| compound | space group | functional | compression modulus [GPa] |
|---|---|---|---|
| Mo2RhIr | Pmmm | GGA-PBEsol | 318 |
| tetragonal ZnCoMn₂ | P4mm, tetragonal | PET-OMat-S (machine-learned potential) | 93 |